DFT-PBEsol gives diffusion of the Al self-interstitial along the coincidence interface of Al3Sc(111) with Ti(0001) (commensurate 1:4 supercell, rotated 0°, with Ti strained -1.6%/-1.6%) (remark: the same calculation in r2SCAN missed its lab check; an idealized interface; metastable, as the host can rebuild around the defect) a segregation energy relative to the same defect in bulk Al$_{3}$Sc (negative = favourable) of -0.80 eV.

DFT (r2SCAN) gives diffusion of the interstitial C along the Σ5 (210)[001] symmetric tilt grain boundary in L12 Al3Sc (remark: not checked against measurements) a segregation energy relative to the same defect in bulk Al$_{3}$Sc (negative = favourable) of -0.39 eV.

DFT (r2SCAN) predicts that diffusion of the Al self-interstitial along the metastable form of the coincidence interface of Al3Sc(111) with N-terminated wurtzite AlN(000-1) (matched at 4:13 surface cells, rotated by 13.9°, AlN strained by 3.2% and 3.2%) (remark: this method missed its lab check; an idealized interface; the clean interface may be only metastable) has a segregation energy relative to the same defect in bulk Al$_{3}$Sc (negative = favourable) of -2.95 eV.

RPBE predicts that diffusion of the Sc self-interstitial along the coincidence interface of Al3Sc(111) with N-terminated WC-type TaN(0001) (domain-matched at 1:4 surface unit cells, 0° twist, TaN carrying strains of -1.6% and -1.6%) (remark: the same calculation in r2SCAN missed its lab check; an idealized interface; the defect's lowest form includes an antisite, and might come apart; the defect probably lies lower away from the interface) has a segregation energy relative to the same defect in bulk Al$_{3}$Sc (negative = favourable) of -1.88 eV.

RPBE gives diffusion of the Al vacancy along the coincidence interface of Al3Sc(111) with Ti-terminated TiN(111) (domain-matched at 1:4 surface unit cells, 0° twist, TiN carrying strains of -3.4% and -3.4%) (remark: the same calculation in r2SCAN missed its lab check; an idealized interface) a segregation energy relative to the same defect in bulk Al$_{3}$Sc (negative = favourable) of 0.16 eV.

rev-vdW-DF2 gives diffusion of the Al self-interstitial along the coincidence interface of Al3Sc(111) with two sheets of graphene (graphene strained by 1.8% and 1.8% to fit a 3:16 surface-cell match at 30° rotation) (remark: the same calculation in r2SCAN missed its lab check; an idealized interface) a segregation energy relative to the same defect in bulk Al$_{3}$Sc (negative = favourable) of -2.56 eV.

RPBE predicts that diffusion of the Sc self-interstitial along the coincidence interface of Al3Sc(111) with O-terminated α-quartz SiO2(0001) (domain-matched at 3:4 surface unit cells, 30° twist, SiO$_{2}$ carrying strains of 1.7% and 1.7%) (remark: the same calculation in r2SCAN missed its lab check; an idealized interface; metastable, as the host can rebuild around the defect; the defect's lowest form includes an antisite, and might come apart; a lower structure may exist) has a segregation energy relative to the same defect in bulk Al$_{3}$Sc (negative = favourable) of -3.75 eV.

RPBE predicts that diffusion of the Al vacancy along the coincidence interface of Al3Sc(111) with Si-terminated 3C-SiC(111) (domain-matched at 4:13 surface unit cells, 13.9° twist, SiC carrying strains of 4.1% and 4.1%) (remark: the same calculation in r2SCAN missed its lab check; an idealized interface) has a segregation energy relative to the same defect in bulk Al$_{3}$Sc (negative = favourable) of -0.58 eV.